compound  symmetry  case  theory  remark  result
gas-phase reaction Os(PF3)3 → Os(PF3)2 + PF3  -  -  a collision-limit estimate on ωB97M(2)//PBE0-D3(BJ)  not checked against measurements; a ground state's spin is unsure  upper bound on log10(k∞/s⁻¹) at 200 °C -3.9; upper bound on log10(k∞/s⁻¹) at 300 °C 0.1; upper bound on log10(k∞/s⁻¹) at 400 °C 2.8
the reaction Ru(dmpd)2* + H* → Ru(dmpd)* + Hdmpd* on Ru(10-11)  -  Hdmpd: 2,4-dimethyl-1,3-pentadiene, dmpd: 2,4-dimethylpentadienyl  r2SCAN+rVV10//rev-vdW-DF2  this method puts whole depositions too far uphill  reaction energy with each species adsorbed separately -4.11 eV
TiSi₂(001) (Strukturbericht C54, clean surface)  -  Mo atom (bonded to 2 O and 2 Cl, and to 2 Si and Ti of the surface) of intact adsorbed MoO2Cl2, coverage 0.64 per nm²  r2SCAN+rVV10  the thin slab distorts; the surface is metastable, as it has a lower form; partly dissociated, with a bond stretched by over 18%; at best metastable, as a reacted form is lower  shortest Mo-O bond distance 1.86 Å; maximum bond distance r_max(Mo–O) 2.13 Å; shortest Mo-Cl bond distance 2.47 Å; maximum bond distance r_max(Mo–Cl) 2.68 Å; d_min(Mo_ads–Si_surf) 2.35 Å; largest Mo(adsorbate)–Si(surface) bond distance 2.43 Å
atomic F adsorbed on bare Si(111), with adatoms and rest atoms (2×2)  -  coverage 0.65 per nm²  RPBE-D3//r2SCAN+rVV10  the same calculation in r2SCAN+rVV10 missed its lab check; the gap nearly closes, so it's sensitive to the cell and method  electronic adsorption energy ΔE_ads, exothermic negative -5.25 eV; adsorption energy using one-half the total energy of free F₂ as the zero -4.27 eV
hydroxylated low-quartz SiO₂(0001) with 9.7 geminal Si-OH per nm²  -  etch step (*O)2Si(OH)2 + SF4(g) → (*O)2SiF(OH) + SF3(OH)(g) (SF4 replacing OH), 1.44 nm² cell  r2SCAN+rVV10  not checked against measurements  reactant adsorption energy before reaction (negative means binding) -0.33 eV; reaction energy from the separated reactants to the separated products -0.29 eV; overall reaction energy at the most favorable site found, separated reactants to separated products -0.39 eV; reaction energy from the separated reactants to the adsorbed products, before desorption -0.26 eV; desorption energy of the gaseous reaction product -0.03 eV
the reaction AlHF* → AlH* + F* on Al/Ni-terminated NiAl(110)  -  -  rev-vdW-DF2  -  Al–F distance in the transition state, breaking bond 2.87 Å; abs(ν_imag) at the TS, rigid slab 41 cm^-1; transition-state net Bader charge of the adsorbate -0.03 e; E_ZPE(TS) − E_ZPE(IS) -0.03 eV
gaseous IrF3(OH)  -  name: trifluoro(hydroxo)iridium  ωB97M-V//ωB97X-D3(BJ)  not checked against measurements; includes a large, rough spin-orbit shift; spin-contaminated  vertical ionisation energy (VIE) 11.56 eV
one layer of pseudomorphic Ir on Cu(111)  -  -  r2SCAN+rVV10  the added element's arrangement is assumed  first moment of the d-projected DOS of top-layer Ir, relative to the Fermi level -2.49 eV
monoclinic HfO2  P21/c  Os on Hf's site, in its lowest form at each charge  hybrid DFT (HSE06)  the supercell may bias an open shell's anisotropy; not checked against measurements  ΔE_f (q = +1, E_F = E_VBM) at a hydrostatic volume change ΔV/V_0 = -1.5% -36 meV; ΔE_f (q = +1, E_F = E_VBM) at a hydrostatic volume change ΔV/V_0 = +1.5% 22 meV; strain-induced shift in formation energy under -2% in-plane biaxial strain on (001), q = +1, E_F = E_VBM -348 meV; strain-induced shift in formation energy under +2% in-plane biaxial strain on (001), q = +1, E_F = E_VBM 228 meV; ΔE^f (q = +1, E_F = E_v, σ ∥ [100], ε = -1%) -42 meV; ΔE^f (q = +1, E_F = E_v, σ ∥ [100], ε = +1%) 42 meV
amorphous phase of Sc₂O₃  -  one H2O molecule, at one cell's lowest site, centred 2.03 Å from the nearest atom of the undisturbed glass, closest contact H to O 1.34 Å  PBE0-D3(BJ) on r2SCAN+rVV10 geometries  not checked against measurements; a learned potential made the glass; bonds of the glass change; for the intact gas, which may also react with the glass  incorporation energy relative to the isolated gas species (negative if bound) -0.06 eV
amorphous In-Zn oxide (In:Zn = 5:1)  -  In atom (neighbours O at 2.15, 2.16, 2.18, 2.20, 2.22 and 2.27 Å; nearest metal In at 3.04 Å; 5.94 Å from the defect) at an O vacancy holding one H (charge 0; as H on metal; the missing O was bonded to 3 In and 1 Zn; nearest metals Zn at 2.1 Å, In at 2.1 Å, In at 2.2 Å, In at 2.4 Å and In at 3.4 Å)  LAK on r2SCAN geometries  a learned potential made the glass; it may ionize in a larger cell; this form is never the stable one in HSE06  s-projected atomic spin population (PAW sphere) 0.001 electrons; l = 1 projected spin population in the atom's PAW augmentation sphere 0.000 electrons; local d spin magnetization in the PAW sphere 0.000 electrons
monoclinic As2Se3  P21/c  interstitial H  r2SCAN+rVV10 with HSE06 band edges  a lower state may be missing; such peaks were too low in GaN  PL peak position for radiative electron capture by the 0 charge state 0.81 eV
reaction SiH₂(OSiH₃)(g) + e⁻ → SiH(OSiH₃)⁻(g) + H(g)  -  -  PBE0-D3(BJ)//ωB97X-D3(BJ)  not checked against measurements  thermochemical threshold at 0 K 1.67 eV
V_O with added N near the a-Al₂O₃/a-InGaZnO₄ interface  -  0.6 Å into the amorphous Al2O3 from interface 1  hybrid DFT (HSE06)  one site in one model; its depth differs with its charge  total spin magnetisation in charge state +1 0.00 μB; closest-neighbor bond length of the N atom, to O, charge state +1 1.52 Å; IAO charge on the nitrogen atom (q = +1) -0.56 e
bare W(110) surface  -  reaction HfCl4 → HfCl3* + Cl* at a full inhibitor layer of 1,2,4-triazole (bound by triazole → C2H3N3*; 2.7 per nm²), 1.48 nm² cell  r2SCAN+rVV10  -  reacting Hf-Cl distance at the transition state 3.20 Å; reacting Cl-W distance at the transition state 3.81 Å
unimolecular decomposition MnF₃⁻ → F⁻ + MnF₂ in vacuum  -  -  ωB97M-V//ωB97X-D3(BJ)  not checked against measurements  D(0 K) 3.30 eV
wurtzite-structure ZnO containing 4.17 at.% sodium and 4.17 at.% indium relative to total cations  -  stress-free, one quasi-random Zn44Na2In2O48 cell, single domain  DFT (r2SCAN)  the same calculation in r2SCAN+rVV10 missed its lab check  piezoelectric strain constant d33 14.2 pm/V; piezoelectric strain constant d31 -6.7 pm/V; piezoelectric strain constant d15 -13.5 pm/V; d33,f piezo coefficient of a clamped thin film (c-axis direction) 6.83 pm/V
isolated neutral In–La atom pair  -  lowest electronic state found, relative to the separate atoms  scalar-relativistic CCSD(T)  not checked against measurements  E_int at R = 1.6 Å 30.60 eV; E_int at R = 1.8 Å 14.56 eV; E_int at R = 2 Å 6.462 eV; E_int at R = 2.2 Å 2.414 eV; E_int at R = 2.4 Å 0.482 eV; E_int at R = 2.6 Å -0.528 eV
gaseous FeO  -  name: iron monoxide  B2GP-PLYP-D3(BJ)//ωB97X-D3(BJ)  this method's mean absolute error is over its lab check's limit; the double hybrid and the other functionals disagree  adiabatic ionization potential 7.89 eV
the second transition state in the aqueous cleavage of the Si-N bond of SiF3-N(SiH3)2 (a cluster model of silicon nitride) by HF2⁻  -  3 further explicit waters, etchant at 1 mol/L, associative path; at this point: Si-F forms and H transfer  B3LYP-D4/C-PCM  -  distance between the central Si and the leaving N 1.765 Å; absolute value of the imaginary frequency 126 cm^-1; length of the partially formed Si-F bond 2.327 Å; angle of the bond being formed to the leaving-group bond 179 degrees
β-Si₃N₄  -  substitutional titanium impurity at the silicon site next to the hydrogen interstitial (Ti(Si)–Hᵢ), charge -1, Cs symmetry, local vibrational mode: the 8th highest of 8, mostly of atoms other than the defect's H, in a phonon gap  DFT (r2SCAN)  may lie within the host's longitudinal optical band  fraction of the mode's kinetic energy on a Si atom 1.78 Å from the defect's H atom (smaller fraction of 2 such atoms) 0.04
fluorinated (-111)-oriented slab of monoclinic HfO₂ with 18.3 × 10¹⁴ fluorine atoms per cm²  -  reaction Hf* + 4 F* + 2 HNMe2(g) → Hf vacancy + HfF2(NMe2)2(g) + 2 HF(g) at a top Hf atom (originally bonded to already come out onto the surface, 6.3 Å from its site, and has 6 F), in a rebuilt form of the surface, 1.31 nm² cell  RPBE//r2SCAN+rVV10  r2SCAN+rVV10 missed its lab check on which materials etch; the surface has many rebuilt forms, and lower ones may exist; the surface is metastable, as it has a lower form  net reaction energy per atom removed 3.48 eV
Ni3Sb  Pmmn  with the a axis shorter than b  hybrid DFT (HSE06)  not checked against measurements; this method has a lower state, which isn't used  specific Sharvin conductance, (001) plane 0.885 ×10¹⁵ S/m²; specific Sharvin conductance, (100) plane 0.984 ×10¹⁵ S/m²; specific Sharvin conductance, (010) plane 0.755 ×10¹⁵ S/m²; specific Sharvin conductance, (110) plane 0.937 ×10¹⁵ S/m²; specific Sharvin conductance, (101) plane 0.980 ×10¹⁵ S/m²; specific Sharvin conductance, (011) plane 0.810 ×10¹⁵ S/m²
2H-WS₂  -  substitutional zirconium impurity at the tungsten site (ZrW)  r2SCAN+rVV10  -  Q_Bader(Zr), q = 0 1.87 e; Q_Bader(Zr), q = -1 1.85 e; Q_Bader(Zr), q = -2 1.82 e